Calculated properties

hydroxylated m-ZrO₂(1̄11) with 4.5 × 10¹⁴ bridging OH/cm², HfCl4 adsorbed on a full inhibitor layer of butanal (bound by butanal + H* → C4H9O*; 3.0 per nm²), less one molecule per cell,, simulation cell cross-section 1.33 nm² by transition-state theory on ωB97M-V//r2SCAN+rVV10 (remark: not checked against measurements; with estimated vibrations) => kB T² d ln k_des/dT for molecular desorption at 250 °C 3.16 eV, decadic logarithm of the molecular desorption rate constant in s⁻¹ at 150 °C -20.4, decadic logarithm of the molecular desorption rate constant in s⁻¹ at 250 °C -13.2, decadic logarithm of the molecular desorption rate constant in s⁻¹ at 350 °C -8.3
H-terminated 4H-SiC(0001̄) with bilayer steps, reaction SiCl2(g) + H* → SiHCl2* (insertion in a surface bond) at a surface Si atom at a step's edge, periodic surface cell, 2.62 nm² by RPBE//r2SCAN+rVV10 (remark: not checked against measurements) => Ea from the adsorbed state 1.07 eV, transition state energy with respect to the isolated reactants 1.00 eV, reverse barrier 1.77 eV
a-Al₂O₃ with a surface OH coverage of 7.2 per nm², reaction O-H* + Ru(EtCp)2 → O-Ru(EtCp)* + EtCpH (Ru(EtCp)2 = bis(ethylcyclopentadienyl)ruthenium) at a full inhibitor layer of (dimethylamino)trimethylsilane (bound by SiMe3(NMe2) + H* → SiC3H9* + C2H7N; 2.7 per nm²), less one molecule per cell,, surface cell area 1.11 nm², p = 10 Pa by transition-state theory on optB88-vdW//r2SCAN+rVV10 (remark: not checked against measurements; an unconfirmed saddle; one patch of a glass that a learned potential made; the slab has a lower form; with estimated vibrations) => Ea(from adsorbed state, 250 °C) in the Arrhenius rate law 2.72 eV, lg(k/s⁻¹) for the reaction starting from the adsorbed state, 250 °C -14.3, base-10 logarithm of the reverse rate coefficient in s⁻¹ at 250 °C 1.2, log10 of the reactive sticking probability at 250 °C -21.9
splitting of (CH₃)₂NNH₂* into N(CH₃)₂* and NH₂* on the (111) face of iridium with preadsorbed fluorine at 9.7 × 10¹⁴ cm⁻², cell cross-section 1.03 nm^2 by RPBE//rev-vdW-DF2 (remark: not checked against measurements) => ΔE_rxn (species adsorbed separately) -0.17 eV